1. β-germanium(IV) nitride (P6_3/m), under +1.2% shear between [1-100] and [11-20]: PBEsol total (electronic + ionic) dielectric constant 10.2; vs measured: Ge3N4 (phase not stated): static permittivity 6.5 (film)
2. AgNCO (Cmcm), -2% biaxial strain in the (100) plane: MACE-MPA-0+D3(BJ) (machine-learned potential) elastic strain energy 2.878 meV atom⁻¹, average in-plane stress (σxx + σyy)/2 (tensile > 0) -1.484 GPa
3. monoclinic rubidium ozonide (RbO3) (P2_1): r2SCAN frequency of the lowest Γ-point optical mode (negative values denote imaginary frequencies) -95.10 cm⁻¹
4. orthorhombic Ga3AsSb2 (Imm2): PET-MAD-S 1.6 (machine-learned potential) E_f -0.29 eV per atom